Relaxed structures from a DFT study of Ti on S's site in free-standing monolayer 1T-HfS2

They can include metastable forms and reference structures, such as a clean host or a free molecule. Learned potentials proposed many of the starting structures, and made any amorphous part.

A slab (Hf36S71Ti, charge +2, net moment 2 μB), relaxed in r2SCAN+rVV10:
108
Lattice="21.7999 0 0 -10.8999 18.8793 0 0 0 19" pbc="T T F"
S 0 4.273 7.618
S 1.797 0.993 7.76
S 20.003 0.993 7.76
S 3.728 4.277 7.805
S 18.071 4.278 7.804
S 5.463 1.063 7.924
S 16.337 1.063 7.923
S -1.872 7.384 7.872
S 1.871 7.384 7.872
S 10.9 16.637 7.875
S 9.089 1.072 8.001
S 12.71 1.072 8.001
S 7.286 4.223 8.011
S 14.513 4.223 8.011
S 5.504 7.376 7.999
S 16.295 7.377 7.999
S -3.669 10.497 8.008
S 0 10.507 7.961
S 3.668 10.497 8.008
S -5.472 13.617 8.025
S -1.827 13.64 7.997
S 1.827 13.639 7.997
S 5.472 13.617 8.024
S -7.28 16.732 7.956
S 7.28 16.733 7.955
S -3.636 16.781 7.981
S 0 16.793 7.997
S 3.636 16.781 7.98
S 10.9 4.222 8.052
S 9.094 7.356 8.087
S 12.705 7.356 8.087
S 7.288 10.483 8.077
S 10.9 10.479 8.11
S 14.511 10.483 8.077
S 9.094 13.6 8.056
S 12.706 13.6 8.056
Hf 1.851 3.159 8.926
Hf 19.947 3.16 8.924
Hf -0.001 6.35 9.124
Hf 10.9 18.694 9.091
Hf 3.694 6.331 9.314
Hf 18.105 6.331 9.313
Hf -7.255 18.867 9.301
Hf 7.254 18.867 9.301
Hf 7.269 0.003 9.397
Hf 10.9 0.004 9.438
Hf 14.531 0.003 9.397
Hf 5.457 3.148 9.376
Hf 16.341 3.148 9.376
Hf -1.82 9.471 9.387
Hf 1.819 9.47 9.388
Hf -3.631 12.599 9.444
Hf 0 12.602 9.416
Hf 3.63 12.599 9.443
Hf -5.438 15.734 9.414
Hf -1.813 15.741 9.429
Hf 1.813 15.741 9.428
Hf 5.438 15.733 9.413
Hf 9.085 3.146 9.461
Hf 12.714 3.147 9.461
Hf 7.289 6.293 9.496
Hf 10.899 6.294 9.527
Hf 14.51 6.293 9.496
Hf -5.455 9.458 9.496
Hf 5.455 9.458 9.497
Hf 7.261 12.572 9.501
Hf 10.9 12.571 9.538
Hf 14.538 12.572 9.501
Hf -9.05 15.682 9.456
Hf 9.049 15.682 9.455
Hf 9.086 9.438 9.552
Hf 12.713 9.438 9.552
S 3.441 2.147 10.642
S 18.358 2.148 10.641
S -1.74 5.138 10.661
S 1.739 5.138 10.661
S 0 8.293 10.738
S -9.164 17.933 10.718
S 9.164 17.933 10.717
S 7.204 2.1 10.847
S 14.595 2.1 10.847
S 5.373 5.226 10.831
S 16.427 5.226 10.83
S -3.59 8.34 10.833
S 3.589 8.34 10.833
S -5.506 17.874 10.808
S 5.506 17.874 10.808
S 10.9 2.092 10.892
S 9.063 5.224 10.935
S 12.736 5.224 10.935
S 7.237 8.376 10.946
S 14.562 8.376 10.945
S -5.427 11.545 10.921
S -1.804 11.517 10.856
S 1.804 11.517 10.856
S 5.427 11.545 10.921
S -7.26 14.722 10.9
S -3.639 14.702 10.869
S 0 14.687 10.863
S 3.638 14.702 10.868
S 7.26 14.722 10.899
S 10.9 14.729 10.903
S -1.838 17.844 10.858
S 1.838 17.844 10.857
S 10.9 8.38 10.981
S 9.07 11.551 10.968
S 12.73 11.551 10.968
Ti -0.001 3.634 11.382

A slab (Hf36S71Ti, charge +2, net moment 2 μB), relaxed in r2SCAN+rVV10:
108
Lattice="21.7999 0 0 -10.8999 18.8793 0 0 0 19" pbc="T T F"
S 1.942 1.1 7.641
S 19.859 1.098 7.654
S 10.88 16.568 7.741
S -0.006 4.21 7.855
S 18.064 4.246 7.948
S -7.26 16.746 7.925
S 5.531 1.114 7.993
S 16.27 1.1 7.997
S 3.727 4.241 7.974
S -1.852 7.35 8.035
S 12.703 13.539 8.043
S 7.266 16.749 7.977
S -3.612 16.791 8.047
S 9.102 1.087 8.135
S 12.699 1.081 8.135
S 14.493 4.219 8.15
S 16.312 7.336 8.135
S 1.854 7.351 8.05
S -3.657 10.471 8.1
S 0.006 10.485 8.083
S 3.662 10.478 8.133
S -5.46 13.597 8.062
S -1.813 13.627 8.083
S 1.83 13.628 8.103
S 5.467 13.606 8.113
S 9.078 13.564 8.09
S 0.007 16.799 8.103
S 3.626 16.786 8.076
S 7.287 4.22 8.177
S 10.889 4.215 8.211
S 5.481 7.339 8.169
S 9.085 7.336 8.235
S 12.692 7.334 8.217
S 7.281 10.467 8.192
S 10.888 10.452 8.193
S 14.508 10.453 8.151
Hf 10.905 18.853 8.647
Hf 1.871 3.173 9.138
Hf 19.9 3.18 9.129
Hf 3.694 0.009 9.228
Hf 18.109 0.02 9.262
Hf 12.711 15.671 9.312
Hf -0.005 6.296 9.393
Hf -5.439 15.718 9.434
Hf 9.099 15.696 9.377
Hf 5.469 3.155 9.535
Hf 16.312 3.158 9.513
Hf -3.642 6.316 9.513
Hf 3.63 6.311 9.537
Hf -1.814 9.441 9.503
Hf 1.812 9.441 9.521
Hf -7.258 12.571 9.542
Hf -3.628 12.579 9.514
Hf 0.001 12.584 9.527
Hf -1.812 15.724 9.507
Hf 1.815 15.726 9.526
Hf 5.446 15.727 9.485
Hf -3.614 18.868 9.504
Hf 3.611 18.872 9.516
Hf 9.086 3.146 9.635
Hf 12.702 3.149 9.621
Hf 14.523 6.297 9.626
Hf 5.449 9.441 9.61
Hf 12.715 9.43 9.644
Hf 16.345 9.44 9.571
Hf 3.63 12.583 9.554
Hf 7.259 12.58 9.595
Hf 10.897 12.554 9.577
Hf -0.002 18.875 9.564
Hf 7.265 6.296 9.657
Hf 10.895 6.292 9.684
Hf 9.078 9.43 9.666
S -9.227 17.983 10.573
S 9.291 18.063 10.601
S 3.431 2.037 10.765
S 18.329 2.073 10.752
S -1.768 5.083 10.779
S 1.748 5.078 10.789
S -5.554 17.86 10.82
S -0.008 8.316 10.908
S -3.669 14.704 10.922
S -7.32 14.757 10.859
S 7.329 14.771 10.916
S 10.923 14.794 10.861
S 5.555 17.881 10.854
S 7.199 2.061 10.99
S 10.899 2.07 11.045
S 14.59 2.077 10.984
S 5.381 5.197 11.006
S 16.405 5.207 10.979
S -3.602 8.358 10.968
S 3.59 8.354 10.994
S -1.82 11.523 10.952
S 1.806 11.523 10.971
S -5.443 11.554 10.981
S 5.44 11.555 11.025
S 9.091 11.58 11.048
S 12.726 11.58 11.022
S -0.006 14.684 10.958
S 3.662 14.71 10.959
S -1.847 17.818 10.964
S 1.841 17.825 10.975
S 9.062 5.223 11.095
S 12.738 5.226 11.081
S 7.24 8.392 11.084
S 10.904 8.401 11.102
S 14.56 8.394 11.053
Ti 0.125 0.825 11.359

A slab (Hf36S71Ti, charge +2, net moment 4 μB), relaxed in r2SCAN+rVV10:
108
Lattice="21.7999 0 0 -10.8999 18.8793 0 0 0 19" pbc="T T F"
S 1.89 1.091 7.675
S 19.909 1.091 7.675
S 10.9 16.526 7.701
S 0 4.181 7.852
S 3.762 4.261 7.9
S 18.038 4.261 7.899
S -7.264 16.739 7.919
S 7.264 16.739 7.92
S 5.521 1.102 7.954
S 16.278 1.102 7.954
S -1.853 7.349 7.999
S 1.853 7.349 7.999
S 0 10.484 8.031
S -5.465 13.602 8.042
S -1.821 13.625 8.041
S 1.821 13.625 8.041
S 5.464 13.602 8.043
S 9.09 13.559 8.037
S 12.709 13.559 8.037
S -3.621 16.783 8.01
S 0 16.794 8.046
S 3.621 16.783 8.01
S 9.101 1.083 8.077
S 12.699 1.083 8.077
S 7.298 4.22 8.111
S 14.501 4.22 8.11
S 5.488 7.342 8.102
S 16.311 7.342 8.102
S -3.66 10.475 8.066
S 3.66 10.475 8.067
S 7.289 10.462 8.122
S 10.9 10.453 8.149
S 14.51 10.462 8.121
S 10.9 4.217 8.151
S 9.097 7.337 8.174
S 12.703 7.337 8.174
Hf 10.9 18.731 8.701
Hf 1.956 3.213 9.078
Hf 19.843 3.213 9.078
Hf 3.682 0.005 9.218
Hf 18.117 0.005 9.218
Hf 0 6.296 9.356
Hf -5.439 15.722 9.418
Hf 5.439 15.722 9.419
Hf 9.079 15.685 9.351
Hf 12.721 15.685 9.351
Hf 5.505 3.151 9.487
Hf 16.295 3.151 9.487
Hf -3.648 6.337 9.487
Hf 3.648 6.337 9.487
Hf -1.811 9.445 9.46
Hf 1.811 9.445 9.461
Hf 5.458 9.449 9.541
Hf 16.341 9.449 9.541
Hf -3.63 12.582 9.484
Hf 0 12.586 9.476
Hf 3.63 12.582 9.485
Hf 7.262 12.575 9.522
Hf 10.9 12.564 9.54
Hf 14.537 12.575 9.522
Hf -1.813 15.724 9.465
Hf 1.812 15.724 9.465
Hf -3.615 18.864 9.451
Hf 0 18.872 9.504
Hf 3.615 18.864 9.451
Hf 9.099 3.146 9.568
Hf 12.701 3.146 9.568
Hf 7.277 6.302 9.593
Hf 10.9 6.296 9.63
Hf 14.522 6.302 9.593
Hf 9.086 9.435 9.608
Hf 12.714 9.435 9.608
S -9.234 17.982 10.581
S 9.234 17.982 10.582
S 3.469 2.068 10.718
S 18.33 2.068 10.718
S -1.775 5.095 10.739
S 1.775 5.095 10.739
S 10.9 14.773 10.848
S -5.54 17.867 10.798
S 5.54 17.867 10.798
S 7.218 2.065 10.94
S 14.581 2.065 10.939
S 5.396 5.206 10.944
S 16.404 5.206 10.943
S 0 8.32 10.862
S -3.599 8.366 10.937
S 3.599 8.366 10.937
S -1.812 11.523 10.911
S 1.811 11.523 10.911
S -7.304 14.75 10.862
S -3.658 14.704 10.893
S 0 14.684 10.907
S 3.658 14.704 10.894
S 7.304 14.75 10.863
S -1.841 17.821 10.913
S 1.841 17.821 10.913
S 10.9 2.068 10.988
S 9.066 5.221 11.033
S 12.734 5.221 11.033
S 7.24 8.393 11.02
S 14.559 8.393 11.019
S -5.439 11.553 10.956
S 5.439 11.553 10.957
S 9.078 11.574 10.994
S 12.722 11.574 10.993
S 10.9 8.397 11.055
Ti 0.001 0.845 11.325

A slab (Hf36S71Ti, net moment 2 μB), relaxed in r2SCAN+rVV10:
108
Lattice="21.7999 0 0 -10.8999 18.8793 0 0 0 19" pbc="T T F"
S 19.884 0.992 7.646
S 1.876 1.1 7.885
S 0.074 4.222 7.885
S 18.057 4.221 7.909
S 10.867 16.675 7.91
S 16.287 1.052 7.992
S -1.825 7.347 8.032
S 7.238 16.726 7.992
S -7.267 16.773 8.032
S 5.477 1.082 8.094
S 12.694 1.061 8.124
S 3.685 4.225 8.068
S 14.496 4.197 8.1
S 1.858 7.349 8.094
S 16.322 7.342 8.086
S -3.649 10.484 8.102
S 0.005 10.488 8.109
S 14.514 10.478 8.128
S -5.462 13.624 8.102
S -1.821 13.633 8.12
S 1.818 13.628 8.13
S 5.449 13.61 8.124
S 9.066 13.603 8.1
S 12.702 13.612 8.086
S -3.632 16.788 8.109
S -0.006 16.787 8.13
S 3.616 16.772 8.092
S 9.084 1.068 8.152
S 7.269 4.21 8.179
S 10.888 4.202 8.176
S 5.464 7.337 8.179
S 9.077 7.339 8.198
S 12.696 7.336 8.16
S 3.65 10.481 8.152
S 7.266 10.475 8.176
S 10.884 10.474 8.16
Hf 21.771 0.025 9.046
Hf 19.99 3.11 9.046
Hf 18.194 0.016 9.307
Hf 1.872 3.179 9.334
Hf 16.364 3.135 9.445
Hf -0.019 6.288 9.439
Hf 9.08 15.752 9.445
Hf -7.28 18.866 9.439
Hf 18.168 6.259 9.462
Hf -1.832 9.429 9.519
Hf -3.65 12.577 9.548
Hf -5.467 15.725 9.518
Hf 5.458 15.753 9.508
Hf 12.688 15.751 9.462
Hf 3.655 18.876 9.508
Hf 10.909 -0.001 9.577
Hf 5.471 3.138 9.585
Hf 9.099 3.147 9.612
Hf 12.734 3.141 9.587
Hf 3.636 6.317 9.585
Hf 7.274 6.298 9.641
Hf 10.911 6.296 9.625
Hf 14.544 6.281 9.562
Hf 1.808 9.442 9.55
Hf 9.091 9.449 9.625
Hf 12.718 9.441 9.59
Hf 16.34 9.422 9.552
Hf 5.458 9.453 9.612
Hf -0.007 12.584 9.556
Hf 3.636 12.595 9.576
Hf 7.27 12.604 9.586
Hf 10.894 12.602 9.562
Hf 14.513 12.587 9.552
Hf -1.823 15.729 9.556
Hf 1.817 15.734 9.559
Hf -3.636 18.871 9.55
S 18.304 2.112 10.799
S -1.777 5.054 10.768
S 9.165 17.943 10.799
S -9.229 17.961 10.767
S 3.511 2.089 10.893
S 1.748 5.143 10.893
S 16.404 5.207 10.933
S -3.616 8.332 10.942
S -0.021 8.327 10.935
S -7.309 14.729 10.942
S 10.894 14.75 10.933
S -5.516 17.845 10.935
S 5.543 17.885 10.895
S 7.237 2.078 11.024
S 10.912 2.087 11.033
S 14.602 2.089 10.955
S 5.415 5.224 11.033
S 12.748 5.233 11.033
S 3.601 8.375 11.023
S 14.552 8.38 11.009
S -5.457 11.534 10.985
S -1.827 11.512 10.975
S 1.804 11.525 10.999
S 5.446 11.553 11.033
S 9.089 11.571 11.033
S 12.716 11.559 11.009
S -3.661 14.689 10.975
S -0.006 14.681 10.993
S 3.652 14.708 10.984
S 7.293 14.749 10.955
S -1.834 17.826 10.999
S 1.847 17.836 10.984
S 9.086 5.234 11.065
S 7.259 8.399 11.065
S 10.912 8.398 11.054
Ti 20.586 1.398 11.354

A slab (Hf36S71Ti, net moment 4 μB), relaxed in r2SCAN+rVV10:
108
Lattice="21.7999 0 0 -10.8999 18.8793 0 0 0 19" pbc="T T F"
S 19.891 0.997 7.678
S 1.902 1.092 7.862
S 0.079 4.249 7.862
S 18.049 4.249 7.886
S 10.886 16.655 7.888
S 16.291 1.062 7.998
S -1.826 7.363 8.038
S 7.248 16.725 7.999
S -7.254 16.764 8.039
S 5.487 1.082 8.086
S 12.695 1.066 8.134
S 3.679 4.223 8.055
S 14.493 4.21 8.113
S 1.863 7.359 8.086
S 16.318 7.354 8.106
S -3.648 10.491 8.122
S 0.009 10.494 8.113
S -5.457 13.622 8.123
S -1.818 13.635 8.134
S 1.822 13.63 8.142
S 5.453 13.609 8.135
S 9.075 13.595 8.115
S 12.71 13.603 8.107
S -3.625 16.789 8.113
S -0.003 16.79 8.142
S 3.619 16.774 8.094
S 9.088 1.069 8.159
S 7.274 4.212 8.181
S 10.891 4.207 8.185
S 5.467 7.341 8.182
S 9.08 7.341 8.212
S 12.697 7.342 8.183
S 3.653 10.484 8.16
S 7.271 10.476 8.186
S 10.889 10.474 8.183
S 14.516 10.48 8.15
Hf 0.003 0.002 9.009
Hf -1.815 3.152 9.009
Hf 1.85 3.169 9.327
Hf 7.26 18.877 9.292
Hf 16.346 3.158 9.437
Hf -0.006 6.301 9.428
Hf 9.09 15.727 9.441
Hf -7.267 18.874 9.428
Hf 18.171 6.28 9.467
Hf -1.822 9.439 9.529
Hf -5.456 15.732 9.529
Hf 5.447 15.736 9.521
Hf 12.705 15.745 9.467
Hf 3.633 18.877 9.52
Hf 10.899 -0.001 9.587
Hf 5.457 3.137 9.576
Hf 9.084 3.147 9.621
Hf 12.717 3.142 9.603
Hf 3.633 6.303 9.578
Hf 7.265 6.292 9.644
Hf 10.9 6.293 9.645
Hf 14.535 6.296 9.583
Hf 1.813 9.44 9.559
Hf 5.45 9.442 9.623
Hf 9.082 9.441 9.646
Hf 12.715 9.44 9.618
Hf 16.348 9.435 9.572
Hf -3.638 12.586 9.567
Hf -0.002 12.585 9.571
Hf 3.631 12.588 9.588
Hf 7.263 12.59 9.604
Hf 10.902 12.588 9.585
Hf 14.527 12.59 9.574
Hf -1.819 15.731 9.57
Hf 1.815 15.733 9.567
Hf -3.635 18.875 9.561
S 18.329 2.105 10.769
S -1.775 5.052 10.751
S -9.23 17.965 10.753
S 9.17 17.969 10.77
S 3.504 2.085 10.883
S 1.739 5.139 10.884
S 16.405 5.2 10.935
S -0.018 8.323 10.941
S 10.889 14.756 10.937
S -5.518 17.85 10.941
S 5.542 17.885 10.887
S 7.228 2.082 11.033
S 10.908 2.086 11.042
S 14.61 2.097 10.963
S 5.407 5.221 11.034
S 12.747 5.234 11.048
S -3.611 8.33 10.962
S 3.6 8.367 11.034
S 14.554 8.38 11.03
S -5.452 11.537 11.008
S -1.823 11.514 10.991
S 1.807 11.525 11.013
S 5.443 11.552 11.043
S 9.088 11.57 11.049
S 12.716 11.562 11.031
S -7.309 14.734 10.963
S -3.658 14.692 10.991
S -0.001 14.685 11.013
S 3.654 14.707 10.996
S 7.303 14.752 10.964
S -1.833 17.83 11.013
S 1.846 17.838 10.995
S 9.078 5.232 11.076
S 7.253 8.393 11.076
S 10.909 8.396 11.08
Ti 20.655 1.438 11.322

A slab (Hf36S71Ti), relaxed in r2SCAN+rVV10:
108
Lattice="21.7999 0 0 -10.8999 18.8793 0 0 0 19" pbc="T T F"
S 1.866 0.916 7.903
S 19.934 0.916 7.902
S 3.867 4.31 7.904
S 17.931 4.31 7.902
S 5.515 1.044 8.064
S 16.283 1.044 8.062
S 9.109 1.058 8.148
S 12.689 1.058 8.147
S 7.342 4.223 8.114
S 14.455 4.222 8.112
S -1.801 7.389 8.118
S 1.8 7.39 8.119
S 5.49 7.395 8.139
S 16.308 7.395 8.137
S -7.256 16.713 8.126
S 7.254 16.712 8.125
S 10.899 16.771 8.134
S 10.899 4.221 8.162
S 9.102 7.379 8.184
S 12.695 7.379 8.183
S -3.635 10.493 8.206
S -0.001 10.49 8.208
S 3.634 10.493 8.207
S 7.275 10.509 8.216
S 10.899 10.514 8.221
S 14.523 10.51 8.215
S -5.448 13.614 8.207
S -1.816 13.613 8.213
S 1.815 13.613 8.213
S 5.446 13.613 8.207
S 9.087 13.641 8.214
S 12.711 13.641 8.214
S -3.62 16.748 8.16
S 3.618 16.747 8.159
S -0.001 16.762 8.179
S 0 4.123 8.311
Hf 2.116 3.064 9.074
Hf 19.682 3.064 9.072
Hf -0.001 0.048 9.423
Hf 7.204 18.85 9.449
Hf 5.547 3.17 9.511
Hf 16.25 3.17 9.508
Hf -3.609 6.275 9.498
Hf 3.606 6.274 9.5
Hf -7.207 18.85 9.451
Hf -3.608 18.868 9.543
Hf 3.606 18.868 9.541
Hf 9.108 3.167 9.604
Hf 12.689 3.167 9.603
Hf 0 6.344 9.604
Hf 7.259 6.317 9.585
Hf 10.899 6.317 9.631
Hf 14.538 6.318 9.583
Hf -5.44 9.419 9.634
Hf -1.824 9.42 9.621
Hf 1.822 9.42 9.622
Hf 5.438 9.418 9.636
Hf 9.081 9.45 9.647
Hf 12.717 9.45 9.646
Hf -5.442 15.716 9.613
Hf -1.812 15.716 9.624
Hf 1.81 15.716 9.624
Hf 5.44 15.716 9.612
Hf -9.087 15.75 9.616
Hf 9.085 15.751 9.615
Hf -0.001 18.872 9.594
Hf -3.635 12.571 9.661
Hf -0.001 12.565 9.659
Hf 3.633 12.571 9.662
Hf 7.266 12.581 9.66
Hf 10.899 12.601 9.659
Hf 14.532 12.581 9.66
S 3.589 2.11 10.828
S 18.21 2.11 10.825
S -1.891 5.061 10.85
Ti -0.002 3.624 10.864
S 1.887 5.061 10.851
S -9.111 17.964 10.922
S 9.109 17.964 10.921
S 7.256 2.093 10.995
S 10.899 2.093 11.042
S 14.543 2.093 10.993
S 5.451 5.22 10.97
S 9.078 5.245 11.041
S 12.721 5.246 11.04
S 16.347 5.22 10.967
S -3.633 8.333 11.033
S 3.63 8.334 11.034
S -1.827 17.842 11.03
S 1.826 17.842 11.029
S -5.463 17.868 10.98
S 5.462 17.869 10.979
S -0.001 8.352 11.09
S 7.262 8.375 11.069
S 10.899 8.396 11.085
S 14.536 8.375 11.067
S -5.455 11.534 11.087
S -1.818 11.513 11.086
S 1.816 11.514 11.086
S 5.453 11.535 11.088
S 9.084 11.55 11.098
S 12.714 11.55 11.098
S -7.275 14.728 11.065
S -3.637 14.695 11.072
S -0.001 14.688 11.076
S 3.635 14.696 11.072
S 7.273 14.728 11.065
S 10.899 14.738 11.069

A slab (Hf36S71Ti, net moment 2 μB), relaxed in r2SCAN+rVV10:
108
Lattice="21.7999 0 0 -10.8999 18.8793 0 0 0 19" pbc="T T F"
S 1.855 0.965 7.912
S 19.943 0.967 7.915
S 3.897 4.327 7.895
S 17.904 4.326 7.899
S 5.517 1.051 8.068
S 16.281 1.051 8.069
S 7.351 4.23 8.128
S 14.448 4.229 8.128
S -1.824 7.372 8.096
S 1.821 7.373 8.094
S 5.507 7.395 8.143
S 16.291 7.393 8.145
S -7.256 16.719 8.101
S 7.254 16.719 8.103
S 10.898 16.707 8.055
S -3.618 16.759 8.14
S 3.616 16.759 8.141
S 9.11 1.065 8.156
S 12.689 1.065 8.156
S 10.899 4.225 8.176
S 9.105 7.374 8.2
S 12.693 7.374 8.2
S -3.645 10.491 8.181
S -0.001 10.487 8.171
S 3.643 10.492 8.18
S 7.281 10.503 8.204
S 10.899 10.507 8.22
S 14.517 10.503 8.204
S -5.452 13.613 8.185
S -1.817 13.619 8.186
S 1.816 13.62 8.187
S 5.45 13.613 8.186
S 9.087 13.63 8.198
S 12.711 13.629 8.197
S -0.001 16.773 8.167
S -0.002 4.078 8.312
Hf 2.166 3.111 9.074
Hf 19.631 3.11 9.081
Hf 10.899 18.78 9.304
Hf -7.205 18.844 9.445
Hf 7.202 18.843 9.447
Hf 5.571 3.17 9.525
Hf 16.225 3.17 9.527
Hf 3.651 6.299 9.499
Hf 18.146 6.299 9.502
Hf 0 6.354 9.529
Hf -3.606 18.871 9.544
Hf 3.603 18.871 9.545
Hf 9.114 3.163 9.618
Hf 12.682 3.163 9.619
Hf 7.28 6.32 9.608
Hf 14.517 6.32 9.609
Hf -5.446 9.43 9.634
Hf -1.824 9.433 9.59
Hf 1.822 9.434 9.59
Hf 5.444 9.43 9.634
Hf -3.632 12.576 9.633
Hf -0.001 12.574 9.624
Hf 3.63 12.576 9.633
Hf 7.26 12.573 9.643
Hf 14.538 12.573 9.643
Hf -9.058 15.713 9.606
Hf -5.431 15.716 9.583
Hf -1.81 15.72 9.606
Hf 1.808 15.72 9.607
Hf 5.43 15.716 9.584
Hf 9.057 15.713 9.607
Hf -0.001 18.871 9.6
Hf 10.899 6.318 9.653
Hf 9.085 9.454 9.659
Hf 12.713 9.454 9.659
Hf 10.899 12.594 9.655
S 3.585 2.114 10.824
S 18.21 2.112 10.829
S -1.877 5.098 10.845
S 1.876 5.098 10.841
Ti 0 3.637 10.886
S -9.132 17.954 10.877
S 9.131 17.954 10.878
S 7.258 2.09 11.017
S 14.539 2.09 11.018
S 5.447 5.229 10.982
S 16.35 5.229 10.983
S -0.001 8.34 11.04
S -3.625 8.351 11.026
S 3.623 8.35 11.024
S -1.829 17.836 11.027
S 1.827 17.836 11.027
S -5.473 17.865 10.969
S 5.471 17.864 10.971
S 10.899 2.087 11.059
S 9.078 5.246 11.064
S 12.72 5.246 11.064
S 7.259 8.388 11.079
S 10.899 8.403 11.105
S 14.539 8.388 11.08
S -5.448 11.547 11.075
S -1.815 11.515 11.055
S 1.813 11.515 11.055
S 5.446 11.547 11.075
S 9.08 11.561 11.095
S 12.718 11.561 11.095
S -7.267 14.729 11.057
S -3.638 14.696 11.051
S -0.001 14.682 11.058
S 3.636 14.696 11.051
S 7.265 14.729 11.058
S 10.899 14.739 11.052

A slab (Hf36S71Ti, charge +1, net moment 3 μB), relaxed in r2SCAN+rVV10:
108
Lattice="21.7999 0 0 -10.8999 18.8793 0 0 0 19" pbc="T T F"
S 19.896 0.999 7.664
S 1.887 1.094 7.844
S 0.074 4.233 7.844
S 18.049 4.242 7.879
S 10.882 16.657 7.881
S 16.29 1.06 7.976
S 3.692 4.229 8.034
S -1.83 7.356 8.014
S 7.246 16.724 7.976
S -7.261 16.763 8.015
S 5.485 1.083 8.065
S 9.088 1.07 8.135
S 12.693 1.067 8.114
S 14.489 4.209 8.094
S 16.317 7.35 8.088
S 1.863 7.356 8.064
S -3.652 10.488 8.095
S 0.007 10.492 8.09
S 3.655 10.482 8.135
S 14.513 10.478 8.134
S -5.461 13.62 8.096
S -1.821 13.633 8.106
S 1.821 13.628 8.114
S 5.454 13.606 8.114
S 9.074 13.591 8.095
S 12.707 13.603 8.088
S -3.628 16.787 8.091
S -0.004 16.789 8.114
S 3.618 16.773 8.076
S 7.276 4.213 8.161
S 10.891 4.208 8.172
S 5.47 7.342 8.161
S 9.082 7.341 8.197
S 12.696 7.341 8.166
S 7.273 10.474 8.172
S 10.888 10.471 8.166
Hf -0.002 0.001 9
Hf 19.981 3.146 9
Hf 1.871 3.179 9.288
Hf 7.258 18.875 9.275
Hf 16.342 3.157 9.416
Hf -0.004 6.302 9.403
Hf 18.168 6.28 9.45
Hf 9.088 15.726 9.42
Hf -7.263 18.869 9.403
Hf -1.823 9.438 9.499
Hf 1.811 9.444 9.53
Hf 16.346 9.434 9.549
Hf -3.64 12.583 9.538
Hf -0.005 12.585 9.54
Hf -5.454 15.728 9.5
Hf -1.82 15.729 9.54
Hf 1.812 15.73 9.54
Hf 5.445 15.733 9.494
Hf 12.704 15.741 9.45
Hf -3.633 18.873 9.531
Hf 3.63 18.875 9.494
Hf 5.467 3.138 9.557
Hf 9.089 3.148 9.601
Hf 12.717 3.142 9.587
Hf 3.639 6.314 9.559
Hf 7.27 6.295 9.629
Hf 10.902 6.294 9.629
Hf 14.534 6.296 9.564
Hf 5.455 9.446 9.602
Hf 9.085 9.442 9.63
Hf 12.715 9.44 9.601
Hf 3.63 12.587 9.562
Hf 7.264 12.591 9.585
Hf 10.9 12.588 9.564
Hf 14.526 12.587 9.55
Hf -0.002 18.876 9.562
S -1.773 5.054 10.728
S -9.226 17.965 10.729
S 18.319 2.103 10.751
S 9.164 17.958 10.752
S 3.505 2.089 10.854
S 14.607 2.092 10.934
S 1.744 5.138 10.854
S 16.407 5.198 10.916
S -3.61 8.332 10.931
S -0.017 8.324 10.912
S -7.306 14.734 10.932
S 7.298 14.75 10.935
S 10.889 14.756 10.918
S -5.516 17.849 10.913
S 5.538 17.882 10.86
S 7.23 2.077 11.003
S 10.908 2.083 11.022
S 5.407 5.22 11.01
S 12.747 5.232 11.029
S 3.597 8.37 11.003
S 14.556 8.38 11.011
S -5.451 11.537 10.981
S -1.822 11.512 10.962
S 1.804 11.524 10.982
S 5.441 11.551 11.022
S 9.088 11.571 11.029
S 12.718 11.562 11.011
S -3.658 14.692 10.962
S -0.004 14.682 10.978
S 3.651 14.707 10.969
S -1.834 17.827 10.982
S 1.845 17.835 10.969
S 9.079 5.231 11.059
S 7.253 8.394 11.058
S 10.909 8.396 11.059
Ti 20.621 1.415 11.336
